Simulation summary

Within r²SCAN, In substituting for Sn in BaB2SnO6 [R-3] (1 in 4) is found to have a net spin moment of the cell of 1 μB and a largest spin moment on one atom of 0.081 μB.
A (010)-oriented surface of monoclinic ordered Hf0.5Zr1.5S3 [#12] (5.3 Å thin film) was studied in r²SCAN, where its work function equals 4.37 eV.
A 2D sheet of monoclinic AlNaP2Se6 [#5] (number of layers: 1) was studied in r2SCAN+D3(BJ), where its electron affinity equals 3.74 eV.
A (110)-oriented surface of tetragonal Al2NbNi [#123] (6.0 Å thin film) was studied in GGA-PBEsol, where its density of states within about 0.2 eV of the Fermi level equals 0.671 states/eV per atom.
Within MS-B86bl, a 2D sheet of Hf2S5SeSn is found to have an electron affinity of 5.26 eV.
Within HSE, the (11-20) surface of CdZn3Te4 [R3m] (4.4 Å film) is found to have an electron affinity of 2.86 eV.
Within r²SCAN, hexagonal AsMo [#187] is found to have a volume of 16.2 Å³/atom.
tetragonal Ta5W4Zn [#123] was studied in r²SCAN, where its formation energy equals -0.07 eV/atom.
Within HSE06+D3, a 2D sheet of monoclinic HfS8TiZr2 [#6] (2-layer stack) is found to have an electron affinity of 5.32 eV.
Within r2SCAN+SOC, a substitutional Mg impurity at the Ag site in orthorhombic AgIrMo5Ti [#25] (1 of 4 replaced) is found to have a substitution energy of -0.49 eV.
Within r2SCAN+D3(BJ)-ATM, a (100)-oriented surface of triclinic ClIRb [#2] (9.1 Å thin film) is found to have an electron affinity of 3.32 eV.
A (110)-oriented surface of triclinic AuCuSn3 [#2] (7.6 Å thin film) was studied in HSE (remark: doubtful: it includes the strain energy of another functional's geometry), where its surface energy equals 0.49 J/m2.